PBE+D3(BJ) gives Bi4Sb4Te5Se7 (P2/m, no. 10) a formation energy of -0.3 eV/atom.

PET-OMat-S (machine-learned potential) gives L12 Pd3La (Pm-3m, no. 221) a formation energy of -0.8 eV/atom.

MS2 gives NaAgSc2Te4 (P4/mmm) (remark: doubtful: it includes the strain energy of another functional's geometry) a formation energy of -0.9 eV/atom.

TPSS predicts that CdPbCs2Cl6 (P4/mmm, no. 123) (remark: doubtful: it includes the strain energy of another functional's geometry) has a formation energy of -1.5 eV/atom.

DFT-PBEsol gives Ru2BiTiO6 (R3, no. 146) a formation energy of -1.4 eV/atom.

DFT-r2SCAN predicts that Hf2CO (R-3m, no. 166) has a formation energy of -1.9 eV/atom.

PET-OMAD-S (machine-learned potential) predicts that InAl3Hg2Se8 (C2, no. 5) has a formation energy of -0.6 eV/atom.

PET-OMat-S (machine-learned potential) gives SiGe5N8 (I-4, no. 82) a formation energy of -0.2 eV/atom.

PET-MAD-S 1.6 (machine-learned potential) gives Sb3GaSe4Te2 (Cm, no. 8) (remark: doubtful: it includes the strain energy of another functional's geometry) a formation energy of -0.3 eV/atom.

PET-OMAD-S (machine-learned potential) predicts that Cu2BrCl (Cm, no. 8) has a formation energy of -0.4 eV/atom.

Measurements on HgS (phase not stated) find a formation enthalpy of -58.2 kJ/mol, or -0.302 eV/atom (298 K). DFT (LDA) gives HgS (P63mc, no. 186) (remark: doubtful: it includes the strain energy of another functional's geometry) a formation energy of -0.3 eV/atom.

DFT-PBE predicts that In6C3TeS2 (Cm, no. 8) has a formation energy of 0.3 eV/atom.